compound & symmetry & case & method & min[E_CB2(k) − E_CB1(k)] for k near the CBM (HSE06, up to 5 eV) [eV] \\
\hline
SnO(SO4) & C2/c & - & HSE06 & 2.74 \\
SrSO4 & P21/c & carriers: electrons & HSE06 & 1.17 \\